Formula	System	Functional	Remark	Result
interstitial O in amorphous In-Ga-Zn oxide (In:Ga:Zn = 1:3:2)	at a site where it rests at charge 0 as a peroxide ion, with O bonded to Ga at 1.92 Å, Zn at 2.12 Å, and O bonded to Ga at 1.89 Å, Zn at 2.00 Å	HISS	a learned potential made the glass; not checked against measurements, and a related check on crystals missed; a single hole may be bound too weakly; one site in one model; includes a lasting rearrangement of the glass	effective U of the defect -1.03 eV
interstitial hydrogen near the interface between amorphous Al₂O₃ and the underlying amorphous SiO₂	distance to interface 1 = 2.6 Å, in a-Al₂O₃, CN(O) = 1 at q = +1, CN(Al) = 2 at q = -1	HSE06	one site in one model; includes a wider rearrangement of the stack; the H stays a proton, with its electrons on the stack's own atoms; its depth differs with its charge; this method missed its lab check	effective U for charge state 0 -2.46 eV
near-interface V_Si at SiO₂/4H-SiC(11̄00)	distance to interface 2: 3.8 Å, within 4H-SiC, site coordination: 4 C	HISS	one site in one model; the same calculation in HSE06 missed its lab check	effective U for charge state -2 0.42 eV; effective U for charge state -3 0.54 eV
interstitial O near the interface of SiO2 on Si(001)	0.4 Å into the Si from interface 1, bonded to 2 Si at charge +2, bonded to 2 Si at charge -2	r²SCAN	one site in one model; includes a wider rearrangement of the stack; its rebonding leaves an atom further out short of a bond; the defect moves or rebonds away from this site; its depth differs with its charge; the same calculation in HSE06 missed its lab check	effective U for charge state 0 5.54 eV
interstitial Ge atom close to the interface of HfO₂/SiO₂ with Si₀.₇₅Ge₀.₂₅(001) pseudomorphically strained to Si	0.3 Å into the Si0.75Ge0.25 from interface 4, the lower (001) face of Si0.75Ge0.25 against SiO2, bonded to 3 Ge + 2 Si at charge +2, bonded to 1 Ge + 1 H + 1 Si at charge -1	HISS	one site in one model; the defect moves or rebonds away from this site; the same calculation in HSE06 missed its lab check	effective U for charge state +1 -0.42 eV; effective U for charge state 0 2.25 eV
a Si vacancy near the interface of Si3N4 on Si(111)	4.6 Å into the Si from interface 1, at a site bonded to 4 Si	HSE06	one site in one model; a nearby site is lower; a lower state of another sort isn't counted; not converged with the cell's size; this method missed its lab check	effective U for charge state -1 0.50 eV
O vacancy near the interface of HfO₂/SiO₂ on Si(001)	in amorphous HfO₂, 3.6 Å away from interface 3, which is the second interface between SiO₂ and HfO₂, with 3 bonds to Hf	TASK	one site in one model; not converged with the cell's size; a lower structure may be missing; the same calculation in HSE06 missed its lab check	effective U for charge state +1 -0.21 eV
tungsten on the hafnium site near the a-HfO₂/1L-WS₂ interface	distance to interface 1 = 5.7 Å, in a-HfO₂, O coordination number 6	HISS	one site in one model; the same calculation in HSE06 missed its lab check	effective U for charge state +1 0.81 eV